Simulation summary

crystal, symmetry, theory, heat of formation [eV per atom]
Cu3PSe2S2, Pmn2_1, r²SCAN, -0.29
Pb4O3I2, Pbam, r2SCAN+rVV10, -1.10
TlPd4As2, R-3m, r²SCAN, -0.25
Pr2VO8As, I-4m2, r2SCAN+rVV10, -2.94